Computed values

We ran PBEsol on O diffusion along the Σ5 (310)[001] symmetric tilt grain boundary in bcc Ta (remark: the same calculation in r2SCAN missed its lab check) and found that its segregation energy from its most stable site in bulk Ta (negative if bound) is -0.47 eV.